First-principles data

Formula & Symmetry & Case & Functional & Result \\
\hline
MoW2O9 & Cmmm & +4.5% biaxial strain parallel to (001) & HSE06@PBE & calculated band gap 1.8 eV \\
PtZrSe4 & P-3m1 & - & PBE+D3(BJ) & DOS within ~0.4 eV of EF 0.183 states/eV per atom \\